DFT results

Task: estimate the LAK result for MoReP$_{2}$Cl$_{2}$ (space group P$\bar{6}$m2).
Answer: theoretical bandgap energy 0.00 eV